Ti₄WC₄N (R3̄m), neutral W-site vacancy, 40-atom cell, from the pure elements by PBEsol → E_form 4.28 eV
Sc₄ZnN₃ (P6₃/mmc), substitutional C on the N site (site 2 of 2), 16.7% C by r²SCAN → DOS within ~0.4 eV of E_F 0.368 states/eV per atom
SrMg₆Al₂ (P4/mmm), neutral N in an interstitial position, 72-atom cell by PBEsol → DOS within ~0.4 eV of E_F 0.455 states/eV per atom
Pd₆InSb (P4/mmm), neutral Sb-site vacancy, 32-atom cell by HSE06 → DOS within ~0.4 eV of E_F 0.473 states/eV per atom